crystal  case  functional  remark  segregation energy, E(La at site) − E(La at slab centre) [eV per La]
a free-standing (101) film of 6 cation layers cut from tetragonal (P42/nmc) HfO2  indexed on a 3.6 × 3.6 × 5.2 Å cell, 1×2 cell, bare, doped with 2 La for Hf and 1 O vacancy per 89 Å² cell, dopants in the outermost cation layer  LDA on r2SCAN+rVV10 geometries  the same calculation in r2SCAN+rVV10 missed its lab check; the doped film is only metastable; the doped film is only metastable with the dopants in the middle  -1.656